Computed values

Formula	Space group	Case	Theory	Calculated electronic band gap [eV]	experiment
ZrNb2C2	-	(100) film, about 10 Å thick (on the ordered crystal's own axes), with Si for the outermost C	DFT (PBEsol)	0.0	-
Sn5Se5S	C2/m	(100) face, 6.1 Å film	HSE06 hybrid DFT	0.0	-
La2Pt3NiIn2	P3m1	(11-20) face, 9.1 Å film	DFT (PBEsol)	0.0	-
Rb2AgVSe4	Fddd	(100) face, 5.9 Å film	HISS	1.3	-
Tl2PtCl5Br	I4mm	(100) face, 6.9 Å film	HSE06 hybrid DFT	3.0	-
K3ScF6	C2/m	-	HSE06 hybrid DFT	8.7	-
TiHf2TaSe8	P2/m	-	vdW-DF2	0.0	-
Hf3Fe2In	P4/mmm	(110) face, 12.9 Å film	HSE06 hybrid DFT	0.0	-
Cs4KH5	-	(11-20) thin film, about 9 Å thick (on the ordered crystal's own axes), with Li for the outermost Cs	HSE06 hybrid DFT	3.8	-
Ca2AuGe2	C2/m	-	HSE06 hybrid DFT	0.0	-
In2GaTe3	C2/m	(100) surface, 12.8 Å film	DFT (PBEsol)	0.0	-
Pt3Cu4	R3m	(11-20) face, 4.0 Å film	HISS	0.0	-
MgPd5Al4	P4/mmm	(110) face, 8.6 Å film	r2SCAN meta-GGA	0.0	-
AgCuNiSn	Ama2	(010) face, 8.9 Å film	DFT-LDA	0.0	-
LaY2Sc2	P4/mbm	(101) face, 11.5 Å film	DFT (PBEsol)	0.0	-
LaZrSi	P4/nmm	(100) face, 8.5 Å film	HSE06 hybrid DFT	0.0	-
Ba2SnTe3	C2/c	-	HSE06 hybrid DFT	2.3	-
CdZn3Se2Te2	P3m1	(11-20) face, 6.3 Å film	HISS	3.1	-
ScZrP2	R-3m	-	HSE06 hybrid DFT	0.0	-
Cr8N	P42/mnm	(100) face, 8.2 Å film	HSE12	0.0	-
Ca2In2Bi3	C2/m	(001) face, 10.5 Å film	DFT (PBEsol)	0.0	-
EuHCl	P4/nmm	-	HSE06 hybrid DFT	2.4	-
hexagonal close-packed ruthenium	-	-	HSEsol	0.0	band gap 0 eV (hexagonal, a metal, no gap)
Au2SnBi	-	(001) thin film, about 8 Å thick ({10-10} on the underlying hexagonal axes)	TASK	0.0	-